dangling Si orbital (three Si back-bond partners) close to the boundary between a nitrided SiO2 dielectric and (001)-oriented Si, 1.4 Å into the Si from interface 1, Fermi level at the VBM of Si, against H2 molecules by HSE06 hybrid DFT (remark: one site in one model; not checked against measurements) -> formation energy from the H-passivated site (charge +1) 1.28 eV, formation energy from the H-passivated site (charge 0) 1.20 eV, formation energy from the H-passivated site (charge -1) 2.02 eV